transition-state theory on rev-vdW-DF2//r²SCAN+rVV10 (no better than guessing on published processes) predicts that the initial uptake of MoCl5 after the inhibitor (dimethylamino)trimethylsilane (100 Pa; a full layer wherever it stays) on Cu2O(100) (native Cu oxide model, 5.6 bridging OH/nm²) vs. a-SiO2 (4.1 OH/nm²) (gas-phase precursor at a pressure of 10 Pa) (remark: this method missed its lab check on sticking probabilities; first steps on ideal surfaces, not a film's selectivity; one patch of a glass that a learned potential made; the slab has a lower form; this approach missed its lab check on selectivity; uptake on oxidised Cu is rough) has a log10 of the uptake rate on oxidised Cu over that on SiO2 at 250 °C of -2.1.